As dangling bond (backed by one Al, one Ga and one In) with added S near the interface of Al2O3 on As-terminated In0.5Ga0.5As(001), 0.8 Å deep in In0.5Ga0.5As, measured from interface 2, its As-terminated (001) bottom face adjoining Al2O3
functional: TASK
remark: one site in one model; one charge is only metastable; a lower structure may be missing; the passivant also bonds to other atoms; the same calculation in HSE06 missed its lab check
(+1/0) charge transition level above the VBM of In0.5Ga0.5As: -0.13 eV